Task: estimate the r2SCAN+rVV10 result for InGaSi2Te6 (R3).
Answer: mass density 5.55 g/cm3, energy above the convex hull of competing phases 22 meV/atom and cohesive energy of the solid 3.27 eV atom⁻¹

Task: estimate the optB86b-vdW result for monoclinic Bi2ClF5 (Cm).
Answer: mass density 6.90 g/cm3

Experiment gives AsNaS2 (monoclinic, P21/c) a density of 2.86 g/cm³ (directly measured density).
Q: What does r2SCAN give for monoclinic AsNaS2 (C2/c)?
A: The mass density is 2.98 g/cm3 and the energy above the convex hull of competing phases is 19 meV/atom.

Task: estimate the r2SCAN result for monoclinic AsGeOs2S2 (Cm).
Answer: mass density 10.02 g/cm3 and cohesive energy of the solid 5.15 eV atom⁻¹

Q: What does r2SCAN give for trigonal Hf3Ni2Sb3Tc (P3m1)?
A: The mass density is 10.49 g/cm3, the cohesive energy of the solid is 5.26 eV atom⁻¹ and the electronic DOS g(EF) is 0.239 per eV per atom.

As measured, KAuF4 (I4/mcm) has a density of 5.07 g/cm³ (KBrF4 type, powder, X-ray density).
Task: estimate the r2SCAN+rVV10 result for tetragonal potassium tetrafluoroaurate (I4/mcm).
Answer: mass density 5.25 g/cm3, energy above the convex hull of competing phases -117 meV/atom and cohesive energy of the solid 3.35 eV atom⁻¹

Task: estimate the vdW-DF-cx result for trigonal BrClZr (P-3m1).
Answer: mass density 5.00 g/cm3 and energy above the convex hull of competing phases 9 meV/atom

Task: estimate the PBEsol result for La2C2Te (P3121).
Answer: mass density 6.29 g/cm3 and electronic DOS g(EF) 0.34 per eV per atom

In experiments on ZnSiP2 (I-42d), the density is 3.39 g/cm³ (X-ray).
Q: What does r2SCAN give for ZnSiP2 (Pna21)?
A: The mass density is 3.41 g/cm3, the energy above the convex hull of competing phases is 8 meV/atom and the cohesive energy of the solid is 3.62 eV atom⁻¹.

Q: What does r2SCAN give for Ca3Ni6RuB2 (R-3m)?
A: The mass density is 6.11 g/cm3, the energy above the convex hull of competing phases is 41 meV/atom, the cohesive energy of the solid is 4.66 eV atom⁻¹ and the electronic DOS g(EF) is 0.73 per eV per atom.

Q: What does r2SCAN give for sulvanite-type Cu3TaS4 (P-43m)?
A: The mass density is 5.01 g/cm3, the energy above the convex hull of competing phases is -64 meV/atom and the cohesive energy of the solid is 4.65 eV atom⁻¹.

Q: What does r2SCAN+rVV10 give for BaHg2Tl6 (P-31m) (no spin)?
A: The mass density is 11.11 g/cm3, the cohesive energy of the solid is 2.15 eV atom⁻¹ and the electronic DOS g(EF) is 0.488 per eV per atom.